Computed values

Within r2SCAN meta-GGA, Nb6MoIr [Amm2, #38] is found to have an absorption cross section per particle volume (C_abs/V) for a small sphere immersed in water, 400 to 700 nm of 11 μm²/μm³ and an absorption cross section per particle volume (C_abs/V) for a small sphere immersed in water, 700 to 1350 nm of 2.9 μm²/μm³.
Sc9ZrIn2 [P4/mmm] was studied in r2SCAN meta-GGA, where its absolute value of eQV_zz/h at the indium nucleus equals 77.0 MHz and its In NQR frequency ν_NQR (highest line) equals 12.8 MHz.
AgGaTeS [Cc, #9] was studied in r2SCAN+rVV10, where its elastic tensor component C46 equals -2.3 GPa.
ZrTa2B4 [Immm, #71] was studied in r2SCAN meta-GGA, where its interband imaginary permittivity ε″ at 3 eV equals 15 and its interband imaginary permittivity ε″ at 5 eV equals 11.
Within r2SCAN meta-GGA, Ni5AuZn4 [P4/mmm, #123] is found to have a Ni 3d contribution to N(EF) in states per eV per Ni atom of 0.70, an Au 5d contribution to N(EF) in states per eV per Au atom of 0.11 and a Zn 3d contribution to N(EF) in states per eV per Zn atom of 0.010.
GdMo2SbO9 [C2/c, #15] was studied in r2SCAN meta-GGA, where its electric field gradient Vzz at Sb equals -39.9 ×10²¹ V/m², its (Vxx − Vyy)/Vzz at the Sb site equals 0.04, its absolute value of eQV_zz/h at the antimony nucleus equals 524 MHz and its Sb NQR frequency ν_NQR (highest line) equals 157 MHz.
CaYCuS3 [Pnma] was studied in r2SCAN shifted to the HSE06 gap, where its theoretical energy difference ΔE (absorption onset minus band gap) equals 0.56 eV, its direct optical absorption onset E_onset at 10 μm⁻¹ equals 3.56 eV, its coefficient of direct absorption for 589 nm light equals 0.016 per μm and its ideal PCE at 0.5 μm absorber thickness (direct transitions only) equals 9.4 %.
Within r2SCAN meta-GGA, Ni3PdAl4 [P4/mmm] is found to have a Bader partial charge averaged over Ni sites of -1.70 e, a Bader partial charge averaged over Pd sites of -2.25 e and a Bader partial charge averaged over Al sites of 1.83 e.
Within r2SCAN+rVV10, Y2Sc4Te9 [P-3c1, #165] is found to have a bulk modulus B0 of 52 GPa.
Within r2SCAN meta-GGA, Y6Mg5Al [Cmmm, #65] is found to have an elastic tensor component C11 of 101 GPa, an elastic tensor component C12 of 2.5 GPa, an elastic tensor component C13 of 38.7 GPa, an elastic tensor component C22 of 99.9 GPa, an elastic tensor component C23 of 38.1 GPa and an elastic tensor component C33 of 65.8 GPa.
Within r2SCAN meta-GGA, HfTiAs2 [P-3m1, #164] is found to have an absolute value of eQV_zz/h at the titanium nucleus of 33.7 MHz, a Ti NQR frequency ν_NQR (highest line) of 7.21 MHz, an electric field gradient Vzz at As of 2.11 ×10²¹ V/m², a (Vxx − Vyy)/Vzz at the As site of 0.00, an absolute value of eQV_zz/h at the arsenic nucleus of 15.9 MHz and an As NQR frequency ν_NQR (highest line) of 7.93 MHz.
Hf2Ti3Ga4 [P21/c, #14] was studied in r2SCAN meta-GGA, where its distance between nearest gallium atoms equals 2.50 Å, its nearest-neighbour bond length d(Ti–Ga) equals 2.55 Å and its nearest-neighbour bond length d(Hf–Ga) equals 2.74 Å.